| compound | case | functional | remark | result |
|---|---|---|---|---|
| atomic O adsorbed on chlorinated monoclinic HfO2(-111), with 2.3 terminal Cl and 6.9 bridging Cl per nm² | coverage 0.76 per nm² | RPBE-D3//r2SCAN+rVV10 | not checked against measurements; a bond of the surface opens | adsorption energy (negative if bound) -4.50 eV; adsorption energy (against half a free O2 molecule) -1.61 eV |
| TaF5 on the bare p(2×2)-reconstructed Si(100) surface with buckled dimers | intact molecule, surface coverage 0.85 nm^-2 | rev-vdW-DF2//r2SCAN+rVV10 | the same calculation in r2SCAN+rVV10 missed its lab check; partly dissociated, with a bond stretched by over 18%; counts from the monomer, though the vapour can be largely dimers | adsorption energy (negative if bound) -1.51 eV |
| PF3 on the Si-terminated (111) surface of CoSi2 | - | r2SCAN+rVV10//rev-vdW-DF2 | the same calculation in rev-vdW-DF2 missed its lab check | adsorption energy (negative if bound) -1.69 eV; formation energy (against HF(g), PH3(g) and H2(g)) -3.09 eV |
| IrI3 adsorbed on Al/Ir-terminated IrAl(110) | - | rev-vdW-DF2 | this method missed its lab check; some starts fell apart, so it may be short-lived | adsorption energy (negative if bound) -5.90 eV; formation energy (against Ir(s), HI(g) and H2(g)) -3.92 eV |
| N2H4 adsorbed on α-cristobalite SiO2(101) with 4.9 single silanols per nm² | coverage 0.61 per nm², intact | rev-vdW-DF2//r2SCAN+rVV10 | the same calculation in r2SCAN+rVV10 missed its lab check | adsorption energy (negative if bound) -0.90 eV |
| SiH2(NEt2)2 adsorbed on bare MgO(100) | intact molecule, surface coverage 0.57 nm^-2 | ωB97M-V//r2SCAN+rVV10 | not checked against measurements | adsorption energy (negative if bound) -1.93 eV |
| tBuNH2 adsorbed on Ir(111), with a quarter layer of O in fcc hollows (2×2) | intact molecule, surface coverage 0.98 nm^-2 | r2SCAN+rVV10 | not checked against measurements | adsorption energy (negative if bound) -1.90 eV |
| cyclo[CH(SiH3)CHCHCHCH](ads) on Mo3Si(110), Si-terminated | - | RPBE//rev-vdW-DF2 | the same calculation in rev-vdW-DF2 missed its lab check | adsorption energy (negative if bound) -0.65 eV; formation energy (against SiH4(g), CH4(g) and H2(g)) 6.03 eV |
| ring species cyclo[CH(SiCl3)CHCHCHCH] adsorbed on Si-terminated PtSi(011), axes ordered b < a < c | - | rev-vdW-DF2 | this method missed its lab check | adsorption energy (negative if bound) -2.15 eV; formation energy (against HCl(g), SiH4(g), CH4(g) and H2(g)) 1.29 eV |
| MoO2F on Mo(110) | - | rev-vdW-DF2 | this method missed its lab check | adsorption energy (negative if bound) -5.31 eV; formation energy (against Mo(s), HF(g), H2O(g) and H2(g)) -3.46 eV |
| SiHMe3 adsorbed on bare bixbyite In2O3(111) | intact molecule, surface coverage 0.56 nm^-2 | HSE06-D3//r2SCAN+rVV10 | not checked against measurements; at best metastable, as a reacted form is lower in r2SCAN+rVV10 | adsorption energy (negative if bound) -0.93 eV |
| SiH3Cl adsorbed on β-Si3N4(0001) with 6.0 NH2 and 6.0 NH per nm² | coverage 0.67 per nm², intact | r2SCAN+rVV10 | not checked against measurements | adsorption energy (negative if bound) -0.47 eV |
| TiCl4/freestanding 1L-MoS2 with V_S in the top S plane at a concentration of 1 per 16 sites of that plane | intact molecule, surface coverage 0.72 nm^-2 | ωB97M-V//r2SCAN+rVV10 | not checked against measurements | adsorption energy (negative if bound) -0.59 eV |
| Hf(NMe2)4 on the clean Ru(0001) surface | intact molecule, surface coverage 0.99 nm^-2 | vdW-DF2 | the same calculation in r2SCAN+rVV10 missed its lab check | adsorption energy (negative if bound) -1.82 eV |
| Ti(NMe2)4 adsorbed on 4H-SiC(0001), with one H on each top Si atom | intact molecule, surface coverage 1.02 nm^-2 | RPBE-D3//r2SCAN+rVV10 | not checked against measurements | adsorption energy (negative if bound) -0.59 eV |
| HNMe2 adsorbed on θ-TaN(0001), with a full layer of NH in the places of the next N | intact molecule, surface coverage 1.12 nm^-2 | rev-vdW-DF2 | not checked against measurements; an idealized termination | adsorption energy (negative if bound) -0.35 eV |
| SiHCl3 on Rh(211) | - | optB88-vdW//rev-vdW-DF2 | the same calculation in rev-vdW-DF2 missed its lab check; some starts fell apart, so it may be short-lived | adsorption energy (negative if bound) -0.97 eV; formation energy (against HCl(g), SiH4(g) and H2(g)) -3.46 eV |
| Ru(EtCp)2 adsorbed on amorphous InGaZnO4 with 6.9 OH per nm² | coverage 0.86 per nm², intact | r2SCAN+rVV10 | not checked against measurements; one small patch, and a learned potential made the glass; the surface is metastable, as it has a lower form | adsorption energy (negative if bound) -1.28 eV |
| (2,4-dimethylpentadienyl)(ethylcyclopentadienyl)ruthenium adsorbed on W(110), with half a layer of O in threefold hollows (2×1) | intact molecule, surface coverage 0.88 nm^-2 | vdW-DF2 | not checked against measurements | adsorption energy (negative if bound) -0.89 eV |
| HCl on unpassivated amorphous Al2O3 | intact molecule, surface coverage 0.90 nm^-2 | rev-vdW-DF2//r2SCAN+rVV10 | not checked against measurements; one small patch, and a learned potential made the glass; at best metastable, as a reacted form is lower in r2SCAN+rVV10 | adsorption energy (negative if bound) -0.52 eV |
| SiMe3(OEt) adsorbed on Si0.5Ge0.5(100)-(2×1), with one H on each dimer atom | intact molecule, surface coverage 0.82 nm^-2 | rev-vdW-DF2//r2SCAN+rVV10 | not checked against measurements; one random arrangement of the alloy | adsorption energy (negative if bound) -0.41 eV |
| Al(N(CH3)2)2Br adsorbed on Al-terminated Al3Ta(110) | - | RPBE//rev-vdW-DF2 | the same calculation in rev-vdW-DF2 missed its lab check | adsorption energy (negative if bound) -1.56 eV; formation energy (against Al(s), HBr(g), CH4(g), NH3(g) and H2(g)) 1.64 eV |
| EtOH adsorbed on hydroxylated monoclinic ZrO2(-111), with 4.5 bridging OH per nm² | coverage 0.75 per nm², intact | r2SCAN+rVV10 | not checked against measurements; a bond of the surface opens | adsorption energy (negative if bound) -1.38 eV |
| acetic acid adsorbed on bare monoclinic WO3(001) | intact molecule, surface coverage 0.92 nm^-2 | ωB97M-V//r2SCAN+rVV10 | - | adsorption energy (negative if bound) -1.40 eV |